Task: estimate the DFT-PBEsol result for the (110) face of ZrAu2Al in Fm-3m, #225 (9.3 Å thick).
Answer: E_surf 1.44 J/m2